Within r²SCAN, neutral interstitial C in Ta₄WC₂N₃ (P3m1, No. 156) (40-atom cell) (remark: doubtful: the average over energy may be far from the value at the Fermi level itself, and can even change the other way) is found to have a near-Fermi-level density of states (DOS, window half-width ≈ 0.4 eV) of 0.237 states/eV per atom.

A neutral In-site vacancy (site 1 of 3) in ordered InP₀.₈As₀.₂ (C2/m, No. 12) (30-atom cell) was studied in mBEEF, where its near-Fermi-level density of states (DOS, window half-width ≈ 0.4 eV) equals 0.509 states/eV per atom.

Neutral interstitial B in TaWSi₄ (C2/m, No. 12) (36-atom cell) was studied in HISS, where its near-Fermi-level density of states (DOS, window half-width ≈ 0.4 eV) equals 0.158 states/eV per atom.

NiAs-type PtSn was studied in WC, where its near-Fermi-level density of states (DOS, window half-width ≈ 0.4 eV) equals 0.378 states/eV per atom.

Within LDA, Zr₅TiZn₆ (Cmmm, No. 65) is found to have a near-Fermi-level density of states (DOS, window half-width ≈ 0.4 eV) of 0.587 states/eV per atom.

NbVCu₂Ge₄ (P4mm, No. 99) was studied in HISS, where its near-Fermi-level density of states (DOS, window half-width ≈ 0.4 eV) equals 0.165 states/eV per atom.

Rh substituting for Zr (6-fold site) in hexagonal ZrO (P-62m) (1 in 18) was studied in LDA, where its near-Fermi-level density of states (DOS, window half-width ≈ 0.4 eV) equals 0.244 states/eV per atom.

Sc substituting for Ti in TiCo2Pt (P42/mmc) (1 in 8) was studied in PBEsol, where its near-Fermi-level density of states (DOS, window half-width ≈ 0.4 eV) equals 0.984 states/eV per atom, its degree of spin polarisation around EF equals -44.56 %, its total spin magnetic moment of the cell equals 13.94 μB and its highest spin moment of any atom equals 1.068 μB.